Relaxed structures from a DFT study of Zn on Si's site near the interface of amorphous SiO2 on amorphous InGaZnO4

They can include metastable forms and reference structures, such as a clean host or a free molecule. Learned potentials proposed many of the starting structures, and made any amorphous part.

A periodic cell (Ga20In20O150Si34Zn21), relaxed in r2SCAN:
245
Lattice="11 0 0 0 11 0 0 0 26.3236" pbc="T T T"
O 6.884 4.528 0.018
Si 9.314 10.068 0.112
O 4.74 10.275 0.09
O 7.621 9.954 0.183
O 9.757 0.542 0.441
O 6.715 1.876 0.403
O 1.56 7.458 0.519
Zn 8.833 2.137 0.623
O 4.64 3.745 0.575
Zn 0.461 5.772 0.59
Ga 6.277 0.141 0.733
O 2.169 2.491 0.735
O 2.082 10.408 0.814
In 5.412 5.787 0.939
O 9.558 6.01 1.01
O 6.661 7.452 1.157
O 10.007 9.03 1.18
In 8.65 7.56 1.918
Ga 0.937 8.723 1.895
Zn 3.007 3.872 1.982
In 1.9 0.997 2.203
O 9.047 3.228 2.193
O 1.073 4.725 2.199
O 6.072 10.78 2.5
O 4.315 5.401 2.687
Zn 4.633 9.373 2.699
O 2.727 8.453 2.83
Ga 10.693 3.613 2.868
O 10.975 7.476 3.086
O 0.745 10.242 3.146
O 6.013 2.843 3.165
O 0.453 2.014 3.326
O 3.522 10.929 3.317
O 3.149 2.535 3.448
Zn 7.871 2.488 3.498
Zn 3.681 6.991 3.75
O 8.177 8.543 3.687
Ga 5.572 4.51 3.792
O 7.031 5.633 3.922
Zn 0.818 5.907 3.903
Zn 7.417 10.284 3.873
In 5.047 1.203 4.007
O 8.572 0.82 4.243
Ga 2.264 9.839 4.151
O 5.152 8.218 4.255
O 10.37 4.533 4.503
In 10.659 0.607 4.662
In 9.982 8.178 4.793
O 2.434 6.137 4.938
Zn 6.846 7.407 4.885
Ga 2.578 2.215 5.181
O 6.171 10.884 5.283
O 1.772 0.563 5.395
In 8.408 4.946 5.395
O 4.783 4.583 5.453
O 7.312 3.144 5.571
O 2.686 9.011 5.703
O 10.607 9.836 5.771
O 4.282 1.896 5.918
O 8.615 6.966 5.871
Zn 5.036 9.313 5.971
O 0.215 7.001 6.105
O 10.133 1.861 6.313
O 1.884 3.565 6.282
Zn 10.888 3.658 6.32
Ga 3.177 4.986 6.291
In 7.943 1.232 6.359
Ga 1.919 7.53 6.51
Ga 5.649 3.504 6.737
O 6.225 7.936 6.936
O 9.477 4.77 7.288
In 2.019 10.49 7.251
O 3.054 6.402 7.442
Ga 10.023 6.627 7.508
O 8.196 10.493 7.465
O 6.161 1.822 7.61
O 6.625 4.913 7.627
Zn 10.065 9.814 7.64
O 4.264 10.147 7.581
Ga 4.526 0.967 7.666
O 4.028 3.911 7.907
Ga 7.529 8.824 7.878
O 2.762 1.272 8.191
O 1.583 8.624 8.161
Zn 10.391 1.662 8.339
Zn 5.651 6.601 8.348
O 9.229 8.12 8.302
O 8.519 2.218 8.457
Ga 2.414 3.041 8.452
O 0.335 10.992 8.47
Ga 7.985 4.029 8.58
O 0.576 3.251 8.762
O 0.383 6.157 8.779
Ga 6.851 1.464 9.401
In 2.299 6.982 9.393
O 4.359 7.644 9.487
O 6.86 9.1 9.59
O 5.057 0.72 9.692
Ga 10.786 4.679 9.66
In 4.777 9.619 9.756
O 6.648 3.302 9.898
Zn 4.856 4.11 9.877
O 8.95 4.922 9.905
Zn 0.951 9.701 9.993
O 3.139 3.056 10.245
O 6.252 6.083 10.384
O 3.462 5.581 10.592
O 2.858 10.159 10.756
O 7.699 0.695 10.856
In 8.422 9.591 10.857
O 10.343 10.376 10.884
In 3.193 1.163 11.01
O 1.394 8.042 11.066
Ga 7.914 5.883 11.159
O 0.501 4.986 11.343
Ga 4.776 6.737 11.324
O 9.769 2.559 11.459
Zn 2.339 4.279 11.524
O 8.923 7.359 11.599
In 7.696 2.694 11.791
Ga 10.601 0.942 11.868
O 1.301 1.627 11.957
O 4.766 8.532 12.011
O 5.611 2.564 12.254
In 0.177 6.933 12.326
O 7.632 4.694 12.539
Zn 10.492 3.901 12.66
In 2.691 8.98 12.72
O 7.58 9.507 12.79
O 3.592 1.13 13.113
O 4.652 5.767 13.076
O 9.888 0.099 13.434
O 2.528 4.216 13.436
O 2.24 6.899 13.357
Zn 7.879 0.252 13.511
Si 5.109 1.62 13.495
Zn 8.498 7.912 13.517
Ga 5.738 9.235 13.491
O 5.917 0.178 13.553
O 10.201 5.597 13.631
O 10.383 8.424 13.589
O 1.326 10.18 13.75
O 7.934 2.072 13.88
Si 3.19 5.664 13.869
In 1.928 2.141 14.022
In 6.117 4.248 13.968
O 10.95 2.786 14.088
Si 10.793 9.891 14.138
O 6.622 7.834 14.376
O 4.081 9.277 14.484
O 5.132 2.6 14.754
Zn 9.357 2.536 15.124
Si 9.658 5.528 15.161
O 8.722 4.239 15.357
O 8.643 6.813 15.4
O 3.445 5.684 15.467
O 6.314 5.436 15.574
Si 6.985 6.861 15.633
O 10.293 9.876 15.689
O 2.154 2.139 16.013
O 10.929 5.6 16.143
Si 4.069 9.764 16.054
O 5.429 10.621 16.241
O 9.988 1.382 16.374
O 2.764 10.616 16.435
O 7.937 10.749 16.607
Si 9.561 10.889 16.729
Si 3.595 5.147 16.993
O 6.619 7.542 17.044
Si 2.489 1.07 17.141
O 4.433 3.787 17.075
O 4.176 8.536 17.09
Si 6.524 0.205 17.268
O 6.34 1.813 17.377
O 2.085 4.96 17.578
Si 0.544 5.451 17.62
Si 4.995 2.557 17.931
O 4.43 6.169 17.944
Si 5.215 7.57 17.866
O 3.822 1.446 18.005
O 1.318 0.931 18.241
O 10.042 10.574 18.243
O 0.502 6.933 18.29
O 10.614 4.44 18.486
O 6.359 10.589 18.762
Si 10.975 0.631 19.055
O 10.083 1.965 19.307
O 5.679 8.109 19.33
O 5.387 3.092 19.417
O 2.551 8.056 19.616
Si 1.099 7.333 19.726
Si 10.362 3.481 19.763
Si 5.792 9.63 19.922
O 3.137 4.021 20.415
O 4.261 9.945 20.369
O 0.12 8.357 20.511
O 0.37 10.996 20.481
O 1.287 5.977 20.578
O 0.681 3.439 20.691
Si 4.716 3.836 20.664
O 9.134 4.038 20.691
O 5.3 5.335 20.876
Si 3.29 8.763 20.885
Si 1.774 4.534 21.089
O 6.663 9.777 21.268
Si 0.595 9.671 21.352
O 4.04 7.603 21.744
O 2.144 9.461 21.781
O 4.952 2.985 22.02
Si 5.024 6.371 22.083
Si 8.825 3.922 22.274
O 6.475 6.951 22.446
O 7.535 2.995 22.535
O 1.938 4.676 22.686
O 10.786 9.815 22.721
Si 6.708 10.344 22.802
O 6.04 0.814 22.912
O 8.893 8.011 22.857
Si 6.095 2.414 23.004
O 10.156 3.387 23.019
O 8.537 5.375 22.998
O 8.29 10.572 23.119
Si 7.857 6.844 23.229
O 4.388 5.523 23.34
Si 9.406 9.454 23.422
Si 2.932 5.024 23.895
O 6.042 9.343 23.86
O 5.771 2.894 24.522
Si 10.567 3.408 24.59
O 2.372 6.313 24.724
O 0.736 2.323 24.838
O 2.972 3.663 24.792
O 7.587 6.883 24.84
O 9.684 9.402 25.005
O 2.99 0.893 25.139
O 2.837 9.057 25.084
O 10.904 4.902 25.182
O 9.132 3.144 25.343
Si 2.248 2.342 25.439
In 6.194 8.424 25.649
In 8.71 5.239 25.657
Si 2.76 7.544 25.708
Si 3.146 10.445 25.908
Si 5.943 3.2 26.099
O 4.314 7.254 26.19

A periodic cell (Ga20In20O150Si34Zn21, charge +1, net moment 1 μB), relaxed in r2SCAN:
245
Lattice="11 0 0 0 11 0 0 0 26.3236" pbc="T T T"
O 6.874 4.552 0.03
Si 9.295 10.095 0.113
O 4.692 10.291 0.147
O 7.603 9.983 0.198
O 9.748 0.568 0.435
O 6.697 1.908 0.407
Zn 0.47 5.803 0.543
O 1.554 7.489 0.519
Zn 8.827 2.162 0.597
O 4.622 3.783 0.574
Ga 6.252 0.173 0.716
O 2.145 2.52 0.723
O 2.028 10.418 0.822
In 5.401 5.816 0.938
O 9.574 6.045 0.999
O 6.659 7.472 1.161
O 9.997 9.071 1.19
In 8.65 7.58 1.91
Ga 0.917 8.777 1.868
Zn 3.01 3.902 1.958
O 9.062 3.311 2.128
In 1.887 1.039 2.187
O 1.095 4.784 2.176
O 6.05 10.841 2.493
Zn 4.604 9.428 2.637
O 4.301 5.459 2.696
Ga 10.7 3.683 2.826
O 2.703 8.499 2.82
O 5.992 2.926 3.15
O 10.963 7.538 3.091
O 0.706 10.277 3.179
O 0.453 2.083 3.299
O 3.505 10.974 3.313
O 3.144 2.562 3.421
Zn 7.855 2.605 3.411
Zn 3.664 7.047 3.742
O 8.157 8.585 3.662
Ga 5.565 4.586 3.798
Zn 0.841 5.975 3.845
Zn 7.455 10.356 3.792
O 7.021 5.717 3.923
In 5.043 1.262 3.971
O 8.557 0.938 4.137
Ga 2.256 9.878 4.131
O 5.125 8.297 4.231
O 10.373 4.628 4.455
In 10.637 0.677 4.609
Zn 6.845 7.496 4.845
In 9.976 8.271 4.777
O 2.406 6.218 4.965
Ga 2.542 2.239 5.147
O 6.244 10.963 5.254
O 1.708 0.597 5.411
In 8.43 5.027 5.365
O 7.322 3.25 5.534
O 4.765 4.638 5.458
O 2.618 9.09 5.708
O 10.114 10.026 5.776
O 4.242 1.901 5.877
O 8.634 7.035 5.889
Zn 5.064 9.414 5.899
In 7.954 1.283 6.232
O 10.127 1.948 6.249
O 1.855 3.621 6.192
O 0.216 7.205 6.155
Zn 10.884 3.746 6.251
Ga 3.139 4.999 6.28
Ga 1.961 7.582 6.518
Ga 5.661 3.564 6.71
O 6.23 8.034 6.882
O 9.491 4.855 7.279
In 2.055 10.562 7.278
O 3.17 6.468 7.42
O 6.179 1.899 7.49
Ga 9.977 6.748 7.482
O 4.282 10.165 7.525
Ga 4.585 0.982 7.606
O 6.559 4.972 7.667
Zn 9.951 9.999 7.694
O 7.942 10.747 7.783
O 3.999 3.958 7.917
Ga 7.453 8.91 7.936
Zn 5.369 6.634 8.05
O 2.851 1.302 8.233
O 1.674 8.698 8.223
Zn 10.468 1.78 8.262
O 9.191 8.274 8.316
O 8.588 2.292 8.359
O 0.334 0.064 8.457
Ga 2.481 3.047 8.582
Ga 7.952 4.053 8.565
O 0.647 3.327 8.779
O 0.348 6.273 8.769
Ga 7.098 1.258 9.108
In 2.284 7.025 9.411
O 4.406 7.592 9.49
O 5.271 0.617 9.563
Ga 10.776 4.765 9.601
O 6.86 8.979 9.681
O 6.666 3.159 9.817
Zn 4.949 4.204 9.839
In 4.792 9.57 9.758
O 8.93 4.92 9.887
Zn 1.041 9.757 10.008
O 3.236 3.061 10.345
O 3.323 5.619 10.592
O 6.145 5.81 10.58
O 7.848 0.582 10.732
In 8.54 9.312 10.846
O 2.931 10.29 10.785
O 10.388 10.262 10.928
In 3.673 1.203 11.053
O 1.432 8.075 11.127
Ga 7.858 5.741 11.214
O 9.616 2.318 11.335
O 0.402 4.929 11.345
Ga 4.712 6.703 11.361
Zn 2.274 4.288 11.546
O 8.855 7.236 11.634
In 7.503 2.536 11.666
Ga 10.576 0.835 11.903
O 1.262 1.591 12.038
O 4.75 8.569 11.984
O 5.495 2.005 12.075
In 0.277 6.865 12.419
Zn 10.067 3.942 12.508
O 7.92 4.426 12.553
O 7.59 9.442 12.742
In 2.702 8.983 12.762
O 4.596 5.973 13.081
O 3.556 1.01 13.286
O 2.598 4.237 13.449
O 9.883 0.056 13.52
O 2.171 6.908 13.464
Zn 8.499 7.826 13.544
Ga 5.729 9.105 13.507
Zn 7.889 0.129 13.577
Si 5.116 1.422 13.558
O 10.344 8.378 13.592
O 5.949 0.008 13.745
O 0.026 2.73 13.676
O 10.2 5.559 13.674
O 7.986 2.005 13.783
O 1.304 10.107 13.803
Si 3.231 5.711 13.904
In 2.034 2.248 14.057
Si 10.785 9.814 14.196
O 6.696 7.78 14.395
O 4.091 9.178 14.535
In 6.941 3.755 14.564
O 5.31 2.521 14.68
Zn 9.643 2.268 14.916
Si 9.707 5.428 15.212
O 8.909 4.033 15.399
O 6.291 5.362 15.538
O 3.43 5.709 15.511
O 8.639 6.662 15.468
Si 6.986 6.771 15.652
O 10.273 9.801 15.744
O 2.017 2.094 16.047
Si 4.056 9.703 16.095
O 10.992 5.53 16.159
O 5.409 10.565 16.314
O 10.053 1.328 16.42
O 2.756 10.586 16.425
O 7.937 10.795 16.6
Si 9.566 10.844 16.777
O 4.421 3.744 17.018
Si 3.605 5.13 17.008
O 6.591 7.486 17.032
O 4.146 8.487 17.146
Si 2.435 1.017 17.155
Si 6.514 0.192 17.298
O 6.298 1.805 17.366
O 2.111 4.926 17.63
Si 0.572 5.418 17.657
Si 4.946 2.539 17.937
Si 5.213 7.53 17.898
O 3.772 1.434 17.993
O 4.464 6.11 17.984
O 1.288 0.836 18.267
O 0.502 6.913 18.293
O 9.992 10.529 18.302
O 10.62 4.414 18.499
O 6.394 10.594 18.796
Si 10.938 0.596 19.097
O 10.069 1.947 19.32
O 5.716 8.097 19.336
O 5.338 3.092 19.408
O 2.541 8.035 19.62
Si 1.084 7.324 19.735
Si 10.354 3.461 19.778
Si 5.801 9.618 19.937
O 4.259 9.926 20.341
O 3.12 4.037 20.437
O 0.114 8.356 20.517
O 0.331 10.994 20.533
O 1.249 5.966 20.588
O 0.672 3.42 20.707
Si 4.696 3.838 20.674
O 9.118 4.032 20.683
O 5.305 5.327 20.884
Si 3.284 8.755 20.877
Si 1.748 4.531 21.107
O 6.649 9.774 21.294
Si 0.59 9.658 21.378
O 4.035 7.599 21.738
O 2.148 9.463 21.777
O 4.937 2.976 22.019
Si 5.016 6.369 22.085
Si 8.81 3.93 22.267
O 7.518 3.009 22.535
O 6.458 6.961 22.46
O 1.908 4.687 22.703
O 10.802 9.781 22.761
Si 6.71 10.359 22.819
O 6.04 0.826 22.933
O 8.877 8.019 22.857
Si 6.084 2.426 23.01
O 10.145 3.396 23.003
O 8.529 5.385 22.984
O 8.297 10.582 23.117
Si 7.848 6.847 23.227
O 4.371 5.524 23.339
Si 9.399 9.453 23.431
Si 2.917 5.031 23.899
O 6.039 9.371 23.888
O 5.755 2.921 24.524
Si 10.552 3.421 24.572
O 2.367 6.318 24.742
O 0.716 2.331 24.827
O 2.963 3.667 24.788
O 7.584 6.885 24.841
O 9.652 9.4 25.019
O 2.819 9.076 25.087
O 2.965 0.901 25.152
O 10.893 4.912 25.17
O 9.111 3.163 25.319
Si 2.225 2.355 25.43
In 6.207 8.427 25.65
In 8.705 5.25 25.665
Si 2.755 7.561 25.709
Si 3.111 10.456 25.922
Si 5.927 3.232 26.099
O 4.31 7.283 26.192

A periodic cell (Ga20In20O150Si34Zn21, charge +2), relaxed in r2SCAN:
245
Lattice="11 0 0 0 11 0 0 0 26.3236" pbc="T T T"
O 6.88 4.536 0.012
Si 9.293 10.086 0.112
O 7.602 9.966 0.185
O 4.681 10.265 0.196
O 6.699 1.893 0.4
O 9.727 0.554 0.5
Zn 0.47 5.786 0.539
O 1.557 7.466 0.521
Zn 8.813 2.158 0.619
O 4.633 3.768 0.583
Ga 6.258 0.158 0.716
O 2.157 2.5 0.735
O 2.011 10.392 0.831
In 5.408 5.8 0.924
O 9.566 6.01 1.003
O 6.646 7.47 1.167
O 9.996 9.047 1.175
In 8.64 7.561 1.892
Ga 0.929 8.768 1.853
Zn 3.024 3.883 1.957
In 1.894 1.023 2.194
O 9.056 3.284 2.166
O 1.1 4.764 2.173
O 6.073 10.839 2.5
Zn 4.622 9.418 2.605
O 4.312 5.449 2.69
Ga 10.71 3.668 2.831
O 2.732 8.485 2.812
O 10.985 7.527 3.082
O 6.003 2.913 3.156
O 0.72 10.255 3.192
O 0.448 2.059 3.295
O 3.521 10.961 3.308
O 3.148 2.553 3.437
Zn 7.86 2.592 3.468
Zn 3.69 7.035 3.73
O 8.172 8.58 3.65
Ga 5.576 4.58 3.787
Zn 0.862 5.962 3.827
Zn 7.466 10.344 3.798
O 7.037 5.706 3.917
In 5.05 1.25 3.974
Ga 2.28 9.852 4.12
O 8.565 0.919 4.183
O 5.151 8.292 4.235
O 10.393 4.611 4.461
In 10.663 0.659 4.621
Zn 6.864 7.483 4.845
In 9.99 8.261 4.76
O 2.422 6.213 4.958
Ga 2.576 2.236 5.173
O 6.255 10.938 5.256
O 1.734 0.595 5.419
In 8.443 5.015 5.361
O 7.353 3.224 5.53
O 4.789 4.637 5.451
O 2.645 9.079 5.706
O 10.14 10.008 5.774
O 4.279 1.9 5.896
O 8.637 7.028 5.869
Zn 5.069 9.392 5.906
O 0.218 7.194 6.147
O 1.884 3.618 6.222
In 7.974 1.268 6.277
O 10.165 1.934 6.274
Zn 10.912 3.747 6.253
Ga 3.17 5.005 6.283
Ga 1.967 7.564 6.482
Ga 5.671 3.545 6.706
O 6.246 8.016 6.892
O 9.51 4.843 7.264
In 2.096 10.56 7.273
O 3.158 6.478 7.42
O 6.212 1.89 7.51
Ga 9.995 6.732 7.487
O 4.305 10.163 7.513
Ga 4.609 0.979 7.66
O 6.589 4.953 7.656
Zn 9.973 9.975 7.685
O 7.965 10.724 7.803
O 4.036 3.978 7.901
Ga 7.471 8.888 7.957
Zn 5.407 6.606 8.081
O 2.856 1.315 8.245
O 1.652 8.722 8.225
Zn 10.497 1.782 8.282
O 9.215 8.26 8.293
O 0.349 0.062 8.447
O 8.624 2.275 8.369
Ga 2.51 3.078 8.556
Ga 7.981 4.04 8.559
O 0.67 3.329 8.8
O 0.358 6.258 8.767
Ga 7.102 1.232 9.156
In 2.271 7.054 9.395
O 4.417 7.58 9.491
O 5.243 0.619 9.562
Ga 10.778 4.76 9.619
O 6.889 8.944 9.703
O 6.734 3.139 9.823
In 4.832 9.565 9.818
Zn 5.029 4.133 9.868
O 8.931 4.963 9.86
Zn 1.022 9.778 9.996
O 3.319 3.125 10.309
O 3.241 5.687 10.636
O 6.128 5.777 10.588
O 7.834 0.571 10.758
O 2.942 10.239 10.764
In 8.547 9.451 10.871
O 10.434 10.389 10.919
In 3.513 1.212 11.067
O 1.377 8.117 11.106
Ga 7.866 5.763 11.206
O 9.713 2.462 11.37
O 0.394 4.954 11.363
Ga 4.7 6.696 11.365
Zn 2.255 4.268 11.508
O 8.865 7.26 11.645
In 7.573 2.511 11.675
Ga 10.716 0.984 11.936
O 1.452 1.648 11.854
O 4.761 8.568 11.98
O 5.511 2.025 12.051
In 0.233 6.897 12.397
O 7.931 4.443 12.546
Zn 10.099 3.957 12.571
In 2.691 9.005 12.747
O 7.602 9.461 12.763
O 4.569 5.968 13.082
O 3.579 0.989 13.292
O 9.889 0.079 13.447
O 2.551 4.247 13.417
O 2.147 6.931 13.431
Si 5.128 1.439 13.526
Zn 8.489 7.858 13.547
Ga 5.718 9.143 13.507
Zn 7.907 0.162 13.578
O 10.347 8.402 13.604
O 5.97 0.035 13.748
O 10.934 2.645 13.715
O 10.213 5.556 13.691
O 8.005 2.033 13.815
O 1.294 10.167 13.761
In 1.98 2.214 13.946
Si 3.186 5.714 13.886
Si 10.777 9.863 14.166
O 6.671 7.803 14.374
In 6.926 3.8 14.532
O 4.069 9.191 14.515
O 5.317 2.546 14.648
Zn 9.626 2.325 15.001
Si 9.685 5.461 15.231
O 8.865 4.085 15.422
O 8.619 6.706 15.438
O 6.265 5.397 15.515
O 3.38 5.716 15.491
Si 6.959 6.805 15.638
O 10.259 9.884 15.713
O 2.021 2.101 15.948
Si 4.02 9.71 16.079
O 10.959 5.554 16.183
O 5.372 10.568 16.304
O 2.714 10.592 16.398
O 9.918 1.38 16.5
O 7.895 10.753 16.618
Si 9.519 10.853 16.792
O 4.414 3.759 16.984
Si 3.578 5.132 16.988
O 6.553 7.516 17.015
Si 2.406 1.044 17.091
O 4.099 8.494 17.13
Si 6.474 0.186 17.299
O 6.268 1.801 17.348
O 2.091 4.908 17.617
Si 0.554 5.408 17.674
O 3.729 1.459 17.947
Si 4.92 2.55 17.91
Si 5.172 7.543 17.885
O 4.434 6.118 17.959
O 1.225 0.908 18.172
O 0.49 6.896 18.32
O 9.985 10.521 18.301
O 10.611 4.386 18.505
O 6.335 10.606 18.802
Si 10.935 0.601 19.077
O 5.675 8.104 19.323
O 10.047 1.927 19.361
O 5.304 3.095 19.385
O 2.527 8.005 19.653
Si 10.346 3.447 19.797
Si 1.062 7.309 19.765
Si 5.761 9.618 19.942
O 3.11 4.068 20.434
O 4.223 9.916 20.367
O 0.091 8.358 20.524
O 0.43 10.983 20.472
O 1.204 5.957 20.63
O 0.67 3.402 20.717
Si 4.684 3.844 20.662
O 9.118 4.035 20.704
O 5.315 5.323 20.883
Si 3.268 8.731 20.909
Si 1.735 4.523 21.122
O 6.621 9.76 21.294
Si 0.59 9.662 21.366
O 4.043 7.585 21.76
O 2.127 9.418 21.82
O 4.926 2.974 22.003
Si 5.026 6.354 22.093
Si 8.805 3.92 22.284
O 7.505 3.009 22.545
O 6.469 6.945 22.474
O 1.908 4.653 22.718
O 10.756 9.854 22.712
Si 6.668 10.35 22.818
O 6.008 0.821 22.92
O 8.889 8.021 22.87
Si 6.065 2.42 22.999
O 10.135 3.367 23.02
O 8.541 5.374 23.027
O 8.249 10.574 23.137
Si 7.861 6.847 23.238
O 4.378 5.502 23.344
Si 9.386 9.474 23.421
Si 2.925 5.007 23.904
O 5.986 9.371 23.892
O 5.738 2.906 24.519
Si 10.561 3.392 24.581
O 2.368 6.293 24.746
O 0.726 2.307 24.841
O 2.972 3.647 24.802
O 7.597 6.896 24.855
O 9.68 9.445 25.006
O 2.821 9.056 25.096
O 2.975 0.877 25.173
O 10.894 4.891 25.171
O 9.127 3.137 25.346
Si 2.237 2.334 25.439
In 8.71 5.237 25.639
In 6.196 8.414 25.641
Si 2.757 7.538 25.707
Si 3.107 10.431 25.937
Si 5.928 3.216 26.088
O 4.313 7.263 26.188

A periodic cell (Ga20In20O150Si34Zn21, charge +1, net moment 1 μB), relaxed in r2SCAN:
245
Lattice="11 0 0 0 11 0 0 0 26.3236" pbc="T T T"
O 6.887 4.557 0.004
Si 9.317 10.098 0.116
O 4.746 10.291 0.097
O 7.624 9.99 0.192
O 9.775 0.567 0.446
O 6.733 1.911 0.432
O 1.567 7.488 0.509
Zn 8.847 2.159 0.634
O 4.653 3.774 0.603
Zn 0.473 5.802 0.58
Ga 6.282 0.175 0.729
O 2.182 2.514 0.745
O 2.082 10.426 0.813
In 5.424 5.825 0.927
O 9.567 6.038 1.002
O 6.666 7.492 1.155
O 10.015 9.063 1.183
In 8.656 7.588 1.905
Ga 0.938 8.757 1.878
Zn 3.027 3.904 1.972
In 1.901 1.02 2.194
O 9.082 3.257 2.197
O 1.101 4.76 2.192
O 6.061 10.83 2.498
Zn 4.616 9.417 2.649
O 4.324 5.45 2.68
O 2.716 8.489 2.82
Ga 10.731 3.642 2.859
O 10.979 7.509 3.074
O 6.036 2.896 3.168
O 0.736 10.274 3.16
O 3.514 10.966 3.315
O 0.499 2.057 3.363
O 3.182 2.567 3.438
Zn 7.886 2.525 3.48
Zn 3.686 7.034 3.729
O 8.19 8.588 3.675
Ga 5.581 4.563 3.777
Zn 7.42 10.328 3.842
O 7.039 5.694 3.896
Zn 0.835 5.949 3.883
In 5.043 1.256 3.977
Ga 2.265 9.868 4.144
O 8.586 0.857 4.222
O 5.152 8.276 4.209
O 10.402 4.569 4.487
In 10.669 0.64 4.671
Zn 6.859 7.472 4.838
In 10.007 8.238 4.772
O 2.438 6.186 4.937
Ga 2.567 2.24 5.152
In 8.45 4.996 5.307
O 6.188 10.953 5.27
O 1.772 0.593 5.429
O 4.784 4.631 5.438
O 7.332 3.21 5.576
O 2.706 9.062 5.698
O 10.553 9.89 5.804
O 4.276 1.929 5.907
O 8.65 7.01 5.861
Zn 5.026 9.382 5.907
O 0.246 7.071 6.094
O 1.873 3.597 6.232
In 7.938 1.253 6.317
O 10.122 1.876 6.33
Zn 10.886 3.671 6.314
Ga 3.158 4.996 6.263
Ga 1.963 7.568 6.492
Ga 5.64 3.532 6.697
O 6.232 8.002 6.838
O 9.457 4.809 7.225
In 2.038 10.53 7.284
O 3.213 6.474 7.387
Ga 10.011 6.678 7.452
O 8.147 10.556 7.528
Ga 4.574 0.965 7.617
O 6.162 1.889 7.575
O 4.289 10.155 7.57
O 6.521 4.945 7.675
Zn 10.03 9.871 7.673
O 3.978 3.947 7.893
Ga 7.504 8.846 7.865
Zn 5.322 6.643 7.981
O 1.633 8.648 8.15
O 2.845 1.282 8.267
O 9.212 8.148 8.327
Zn 10.399 1.683 8.356
O 8.507 2.267 8.437
O 0.337 0.005 8.516
Ga 2.414 3.046 8.494
Ga 7.981 4.092 8.493
O 0.566 3.298 8.692
O 0.434 6.207 8.695
Ga 6.931 1.53 9.329
In 2.315 7.054 9.391
O 4.434 7.597 9.457
Ga 10.817 4.759 9.579
O 6.891 9.068 9.602
O 5.255 0.648 9.664
Zn 4.851 4.266 9.791
O 8.974 4.979 9.763
In 4.815 9.571 9.778
O 6.602 3.298 9.935
Zn 0.978 9.751 10.052
O 3.112 3.108 10.279
O 3.377 5.621 10.552
O 6.207 5.871 10.67
O 2.908 10.207 10.725
In 8.514 9.148 10.85
O 7.866 0.852 10.95
In 3.404 1.2 10.927
O 10.282 10.138 10.954
O 1.056 1.306 11.147
Ga 7.954 5.747 11.138
O 1.382 8.024 11.103
O 9.062 1.748 11.182
O 0.396 4.899 11.331
Ga 4.726 6.697 11.39
Zn 2.307 4.351 11.542
O 8.965 7.193 11.648
Ga 10.49 0.711 11.98
In 7.133 2.833 11.972
O 4.654 8.527 11.957
O 5.181 2.204 12.105
O 8.242 4.459 12.415
In 0.186 6.858 12.433
Zn 10.13 3.963 12.575
In 2.619 8.975 12.741
O 7.452 9.366 12.679
O 4.466 5.937 13.077
O 3.207 1.122 13.159
O 10.971 2.334 13.241
O 5.647 0.007 13.439
Zn 7.678 0.134 13.42
Ga 5.649 9.082 13.448
Si 4.807 1.407 13.492
O 2.411 4.291 13.476
O 2.079 6.952 13.502
O 9.705 10.963 13.534
Zn 8.404 7.819 13.567
O 10.262 8.312 13.655
O 1.157 10.131 13.674
O 10.34 5.457 13.798
O 7.748 2.006 13.883
Si 3.121 5.743 13.927
In 1.879 2.37 14.183
Si 10.678 9.776 14.199
O 6.544 7.649 14.306
O 4.018 9.182 14.516
Zn 9.581 2.174 14.726
O 4.992 2.321 14.775
Si 9.62 5.332 15.242
In 6.754 3.244 15.348
O 8.86 3.912 15.434
O 6.213 5.168 15.427
O 8.508 6.543 15.369
O 3.353 5.709 15.532
Si 6.851 6.607 15.529
O 10.248 9.763 15.765
Si 4.044 9.769 16.042
O 2.03 2.244 16.146
O 5.433 10.615 16.22
O 10.147 1.345 16.267
O 10.834 5.532 16.269
O 2.765 10.699 16.355
O 7.952 10.906 16.579
Si 9.607 10.926 16.713
O 6.479 7.341 16.916
Si 3.519 5.17 17.042
O 4.418 3.816 17.097
O 4.137 8.592 17.134
Si 6.518 0.243 17.225
Si 2.429 1.079 17.166
O 6.287 1.922 17.242
O 2.036 4.908 17.648
Si 0.499 5.429 17.715
Si 5.17 7.567 17.839
O 3.795 1.438 18.009
Si 4.913 2.577 17.979
O 4.333 6.198 18.002
O 1.312 0.859 18.295
O 0.501 6.93 18.336
O 9.99 10.599 18.254
O 10.574 4.446 18.598
O 6.332 10.736 18.747
Si 10.941 0.607 19.095
O 5.77 8.181 19.224
O 10.074 1.954 19.354
O 5.39 3.058 19.441
O 2.561 8.06 19.628
Si 10.345 3.457 19.845
Si 1.121 7.319 19.764
Si 5.811 9.682 19.872
O 4.274 9.952 20.315
O 3.135 3.948 20.422
O 0.327 10.963 20.516
O 1.34 5.948 20.582
O 0.151 8.322 20.581
Si 4.712 3.815 20.697
O 0.674 3.415 20.756
O 9.107 4.014 20.752
O 5.275 5.323 20.867
Si 3.314 8.782 20.876
Si 1.788 4.501 21.11
O 6.677 9.818 21.221
Si 0.619 9.656 21.394
O 4.094 7.629 21.719
O 2.186 9.492 21.782
O 4.965 2.975 22.048
Si 5.045 6.377 22.075
Si 8.826 3.918 22.338
O 6.515 6.924 22.404
O 7.535 3.001 22.61
O 1.973 4.666 22.699
O 10.84 9.79 22.78
Si 6.74 10.347 22.772
O 6.057 0.806 22.929
O 8.915 8.01 22.861
Si 6.097 2.403 23.046
O 10.17 3.384 23.05
O 8.557 5.376 23.064
O 8.326 10.574 23.069
Si 7.869 6.854 23.238
O 4.41 5.547 23.343
Si 9.426 9.454 23.426
O 6.09 9.323 23.82
Si 2.955 5.045 23.906
O 5.743 2.874 24.557
Si 10.59 3.423 24.616
O 2.386 6.343 24.712
O 2.995 3.695 24.819
O 7.576 6.91 24.843
O 0.759 2.337 24.854
O 9.661 9.415 25.014
O 3.012 0.92 25.149
O 2.845 9.086 25.075
O 10.93 4.921 25.189
Si 2.269 2.367 25.45
O 9.153 3.169 25.368
In 8.722 5.264 25.647
In 6.206 8.457 25.639
Si 2.768 7.572 25.699
Si 3.151 10.467 25.907
Si 5.949 3.223 26.12
O 4.322 7.288 26.185
